Calculated properties

At the r²SCAN+rVV10 level, the band of the antisymmetric Si-O stretch of O bonded to two Si (one mode per cell) at the reacting site after the step O-H* + SiMe3(NMe2) → O-SiMe3* + HNMe2 on β-Si₃N₄(0001) with OH and NH coverages of 6.0 and 6.0 nm⁻² (1.5 nm² cell) (remark: the product may have lower forms) shows a mean length of the stretching bonds of 1.638 Å and a Cartesian force constant between the bond's two atoms (along the bond) of 23.3 eV/Å².
At the transition-state theory on r²SCAN+rVV10 level, a single Co atom adsorbed at the B step edge (triangular microfacet) of Ag(111) (remark: this method missed its lab check on barriers; the prefactor is assumed, and may be tenfold off) shows a rate per path of descending the step by exchange (25 °C) of 7.2e+10 s⁻¹.
At the ωB97M-V//r²SCAN+rVV10 level, the reaction Pb* + 2 F* + H(Me2amd)(g) → Pb vacancy + PbF(Me2amd)(g) + HF(g) (Me2amd = N,N'-dimethylacetamidinate) at a top Pb atom (originally bonded to 7 F) on β-PbF2(111) (1.35 nm² cell) (remark: r2SCAN+rVV10 missed its lab check on which materials etch; may include a rearrangement of the surface; the vacancy's form may be peculiar to r2SCAN+rVV10) shows an overall reaction energy per atom removed of 2.99 eV.
According to r²SCAN+rVV10, Pt(MeCp)Me3 adsorbed on bare hexagonal La2O3(0001) (coverage 0.83 per nm², intact) has a shortest bond from adsorbate C to surface La of 3.31 Å and a largest change in Pt-C bond length on adsorption of 0.060 Å.
According to one-shot HSE06 on r²SCAN+rVV10 orbitals and geometries, a free-standing (001) slab of monoclinic (P21/c) HfO₂ with 6 cation layers (2×1 cell, bare, doped with 1 N for O and 1 F for O per 53 Å² cell, dopants in the outermost cation layer) (remark: the same calculation in r2SCAN+rVV10 missed its lab check) has a segregation energy from the film's middle (negative if favorable) of -0.965 eV per N.
At the ωB97X-D3(BJ) level, gaseous Co(CF3)(CO)4⁻ (doublet, anion of: tetracarbonyl(trifluoromethyl)cobalt) shows a Hirshfeld charge on the Co atom of -0.12 e, a Hirshfeld charge on the trifluoromethyl ligand of -0.39 e, a least positive Hirshfeld charge on one carbonyl ligand of -0.19 e, a most positive Hirshfeld charge on one carbonyl ligand of -0.08 e, a Hirshfeld spin population on the Co atom of 0.60 and a Hirshfeld spin population on the trifluoromethyl ligand of 0.04.
According to PBEsol on HSE06 geometries, substitutional vanadium on the Si site in 4H-SiC (4H polytype, charge 0, spin 1/2, on the quasi-cubic site of Si, about Cs symmetry) (remark: a mean over unlike nuclei or directions; not a gapped ground state in this method) has a net spin on all the C atoms of -0.01 electrons, a net spin on all the Si atoms of 0.09 electrons and a net spin on all the V atoms of 0.92 electrons.
At the HSE06 on r²SCAN+rVV10 geometries level, sphalerite-structure BeO:Mg (8.33 at.% of cations) (stress-free, one quasi-random Be44Mg4O48 cell) (remark: not checked against measurements) shows a highest filled level relative to the wurtzite phase's (aligned at the anions) of -0.05 eV and a lowest empty level relative to the wurtzite phase's (aligned at the anions) of -0.35 eV.
At the ωB97M-V/SMD//B3LYP-D4 with 12 explicit outer waters level, the aqueous [Co(C₃H₂O₄)(OH)(H₂O)₃] complex (octahedral, singlet, ligand bound by 2 carboxyl O; ligand, in any protonation state: malonate) shows a total intrinsic atomic orbital charge on the outer waters of 0.06 e.
According to PBEsol on r²SCAN+rVV10 geometries, a short-circuited metal/insulator/metal stack of monoclinic P21/c ZrO₂(001) with Ta-terminated TaN(111) contacts on both sides (8 cation planes thick, clamped to the polar phase's lattice, twofold axis a along the polar phase's long axis, rock-salt TaN strained to fit the film, abrupt single-domain model) (remark: the same calculation in HSE06 missed its lab check; a band edge may be pinned at the Fermi level) has an electron barrier (mean of both interfaces) of 0.21 eV and a hole barrier (mean of both interfaces) of 3.44 eV.
According to r²SCAN on r²SCAN+rVV10 geometries, a C atom (bonded to 2 O and C, and to O of the surface) of intact adsorbed acetic acid on bare α-Al2O3(1-102) (coverage 0.82 per nm²) (remark: at best metastable, as a reacted form is lower) has a Bader charge of C (ground state) of 1.45 e, a Bader charge of C (with the core hole, counting its charge) of 0.40 e and an adsorbate's gain of Bader electrons with the core hole (which overstates the charge transfer) of 0.55.
At the r²SCAN + Kubo-Greenwood on PBEsol geometries level, randomly placed Cr atoms on Mo sites in Mo (space group Im-3m) (25.0 per 100 lattice sites, begun with parallel moments, atoms at rest, averaged over directions, two spin channels in parallel) (remark: over 15% unsure, as the sampled cells differ; spin mixing could raise it; functionals differ widely on it; from only two cells; some moments ended antiparallel, which may not be the lowest order; this functional tends to overestimate metals' moments) shows a residual resistivity of 6.3 μΩ cm and a residual resistivity per defect concentration of 0.25 μΩ cm per % of sites.
According to PW6B95-D3(BJ)//ωB97X-D3(BJ), the protolytic elimination of HCl from Ti(CH₃)Cl₃ + H₂O₂ to form Ti(CH₃)(OOH)Cl₂ in the gas phase (remark: the same calculation in ωB97M-V missed its lab check on activation energies) has an activation enthalpy at 298 K (from separated reactants, singlet path) of 22.1 kJ/mol.
According to HISS + one-dimensional multiphonon theory with HSE06 coupling, the (Sn_Si + S_O) complex in α-quartz SiO₂ (space group No. 154) (net spin 1 μB at charge +1 and 0 μB at charge 0) (remark: depends on where the coupling is taken; such values missed their lab check badly, and real capture can be far faster) has a direct multiphonon capture cross-section at 300 K (hole capture at charge 0) of 1.1e-16 cm².
At the PBEsol on HSE06 geometries level, an O vacancy (charge 0; 5.6 Å into the amorphous ZrO2 from the interface; nearest its centre are Zr at 2.3 Å, O at 2.3 Å and Zr at 2.3 Å) in a stack of a-ZrO₂/a-Al₂O₃ stack (remark: atoms' shifts narrowly missed their lab check; one small model of the interface) shows an initial-state O 1s binding-energy shift caused by the defect (one atom 2.9 Å from the defect's centre, the lower in value of 2 sorts there) of -0.06 eV, an initial-state O 1s binding-energy shift caused by the defect (one atom 2.9 Å from the defect's centre, the higher in value of 2 sorts there) of 0.05 eV, an initial-state O 1s binding-energy shift caused by the defect (one atom 3.0 Å from the defect's centre) of 0.05 eV, an initial-state O 1s binding-energy shift caused by the defect (one atom 3.1 Å from the defect's centre) of -0.03 eV, an initial-state Zr 3d binding-energy shift caused by the defect (one atom 3.1 Å from the defect's centre) of -0.20 eV and an initial-state O 1s binding-energy shift caused by the defect (one atom 3.3 Å from the defect's centre, the lower in value of 2 sorts there) of -0.08 eV.
At the r2SCAN level, an O atom (bonded to 1 In and 3 Zn at 1.95 to 2.09 Å) in amorphous In-Zn oxide (In:Zn = 1:2) (defect-free, quenched sample 4) (remark: such values missed their lab check; a learned potential made the glass) shows a quadrupole coupling C_Q of ¹⁷O of 1.00 MHz and a field-gradient asymmetry η of 0.29.
According to r2SCAN, an O atom (bonded to 3 Ga at 1.83 to 2.01 Å) (the 5th highest in coupling of 5 such) in Ga₂O₃ in the amorphous phase (defect-free, quenched sample 6) (remark: such values missed their lab check; a learned potential made the glass) has a quadrupole coupling C_Q of ¹⁷O of 4.59 MHz and a field-gradient asymmetry η of 0.65.
According to HSE06, an N vacancy near the pseudomorphic Al₀.₂₅Ga₀.₇₅N/GaN(0001) interface (1.6 Å into the Al0.25Ga0.75N from interface 2, the N face, (000-1), of GaN against Al0.25Ga0.75N) (remark: one site in one model; a metastable level; this method missed its lab check) has a transition level above valence band of GaN (+3/+2) of 0.50 eV and a transition level above valence band of GaN (+2/+1) of 0.39 eV.
According to r2SCAN, interstitial Li in amorphous Ta₄N (relaxed from the largest voids, mean over sites) (remark: this method missed its lab check; a learned potential made the glass; other atoms move most in some hops; single hops understate the barrier to diffusion) has a barrier of the easiest single hop of 1.91 eV and a solution energy at the easiest hop's saddle (against bulk Li) of 2.25 eV.
According to r2SCAN, an O atom (bonded to 2 In and 1 Ga; 3.97 Å from the defect) at an O vacancy holding two H (charge 0; as two H on metals; the missing O was bonded to 3 In; nearest metals In at 1.9 Å, In at 2.1 Å, In at 2.3 Å, In at 3.1 Å and Ga at 3.4 Å) in amorphous indium gallium zinc oxide with an atomic ratio of In:Ga:Zn = 2:1:1 (remark: not checked against measurements; a learned potential made the glass; with the core hole its sign may differ) has an initial-state O 1s binding-energy shift (relative to its element's mean in the defect-free film) of -0.47 eV and an initial-state O 1s binding-energy shift (relative to the same atom without the defect) of 0.06 eV.
At the PBEsol ΔSCF on r²SCAN+rVV10 geometries level, a surface Cu atom (bonded to 8 Cu, and to Cl of the adsorbate; 0.1 Å above the adsorbate-free surface's top heavy atom; one of 2 alike) beside intact adsorbed BCl3 on clean Cu(100) surface (coverage 0.99 per nm²) (remark: its lab check passed, but had no case like this) shows a core-level Cu 2p3/2 binding energy (from the Fermi level, calibrated to one measured line) of 932.51 eV and a core-level Cu 2p3/2 binding-energy shift (relative to the substrate's own line) of -0.30 eV.
According to r²SCAN+rVV10, a shorted ferroelectric capacitor with P4mm KNbO₃(001) meeting the terminal Ir plane of IrAl(001) at both interfaces (16 cation planes thick, ending in NbO2 below and KO above, CsCl-type IrAl strained to fit the film, abrupt single-domain model, polarized toward the top interface) (remark: not checked against measurements; the electrode is strained by up to 6.1%) has an out-of-plane strain in the film's middle (relative to the bulk at the same in-plane lattice) of -0.4 %.
According to r²SCAN+rVV10, the etch step H2O2(g) → H2O (near the surface, with no covalent bond to it) + O (on the site's own Si and its neighbour Si), with the surface's Si-Si parted (the first reaction of H2O2 near the Si-Si back bond of (*Si)(*SiH)SiF2; once the site has reacted with 1 HF) on Si(110), with one H on each top Si atom (1.25 nm² cell) has a O-O distance at the transition state (a bond that the reaction breaks) of 1.64 Å and a lower bound on the transition state's imaginary frequency of 303 cm-1.
At the r2SCAN level, Mn substituting for Si at the coincidence interface of tetragonal MoSi2(110) with Ta-terminated WC-type TaN(0001) (substituting on the most compressed Si site, one solute atom per 0.71 nm², matched at 4:9 surface cells, rotated by 0.1°, TaN strained by 2.8% and 2.5%) (remark: not checked against measurements; an idealized interface, with no sites tried inside the TaN) shows a segregation energy from a substitutional site in bulk MoSi2 (negative if bound) of -0.19 eV.